Calculated properties

β-BaAlF₅ was studied in DFT-HSE06, where its calculated direct gap E_g^dir equals 9.67 eV and its calculated fundamental gap including spin–orbit effects equals 9.67 eV. Within r2SCAN+rVV10 shifted to the HSE06 gap, BaCaCdP₂ in Cmc2₁ is found to have a calculated absorption onset relative to the band gap of 0.29 eV, a direct absorption edge (α = 10 μm⁻¹) of 2.51 eV, a direct absorption coefficient at 589 nm of 2.4 per μm and an ideal solar conversion efficiency of a 0.5 micron thick PV cell without phonon-assisted absorption of 21.0 %. Within DFT-r2SCAN, Rh₆Sn₅B₂ in P-62m is found to have a mean Bader atomic volume of rhodium of 17.1 Å3, a mean Bader atomic volume of tin of 18.8 Å3 and a mean Bader atomic volume of boron of 6.9 Å3. Within DFT-r2SCAN, Mg₂HgZnS₄ in I-42m is found to have a mean Bader charge on magnesium atoms of 1.68 e, a mean Bader charge on mercury atoms of 0.58 e, a mean Bader charge on zinc atoms of 0.97 e and a mean Bader charge on sulfur atoms of -1.23 e.